| formula | case | functional | remark | binding energy (positive if bound) relative to interstitial F 7.2 Å into the bixbyite In2O3 (Fermi level at the VBM of bixbyite In2O3) [eV] | binding energy (positive if bound) relative to interstitial F 7.2 Å into the bixbyite In2O3 (Fermi level at mid-gap of bixbyite In2O3) [eV] | binding energy (positive if bound) relative to interstitial F 7.2 Å into the bixbyite In2O3 (Fermi level at the CBM of bixbyite In2O3) [eV] |
|---|---|---|---|---|---|---|
| oxygen vacancy complexed with fluorine in the vicinity of the interface of amorphous Al2O3 with bixbyite-type In2O3(001) | 4.7 Å inside the bixbyite In2O3 layer, measured from interface 1 | HSE | one site in one model; not checked against measurements | 0.43 | 3.04 | 3.30 |